Computed values

bare RuAl(110), F atom (bonded to Al and Ru of the surface) of reacted XeF2 (split into Xe (on Ru), F (on Al) and F (on Al and Ru)), coverage 1.00 per nm² / r²SCAN+rVV10 (remark: other products may be lower) / bond length F-Al (to the surface) 1.76 Å / bond length F-Ru (to the surface) 2.41 Å / height above the adsorbate-free surface's top heavy atom 1.5 Å
a-Al2O3 (7.2 F/nm²), surface F atom (bonded to Al; 1.0 Å above the adsorbate-free surface's top heavy atom) beside intact adsorbed BF3, surface concentration Γ = 0.90 nm⁻² / r²SCAN+rVV10 (remark: one small patch, and a learned potential made the glass; the surface is metastable, as it has a lower form; a bond of the surface opens) / bond length F-Al 1.64 Å